{"formula": "body-centered tetragonal In(101) grown on cubic CdSe(110)", "xc": "r2SCAN+rVV10", "remark": "this method failed a lab check: work of separation", "ideal work of separation [J m-2]": 0.535}
{"formula": "Cr(110)/CaTiO3(100) (orthorhombic perovskite structure)", "xc": "r2SCAN+rVV10", "remark": "this method failed a lab check: a work of adhesion's change between two substrates", "ideal work of separation [J m-2]": 2.00, "adhesion work (no more than twice the surface energy of the metal) [J m-2]": 2.00, "angle of contact [deg]": 111}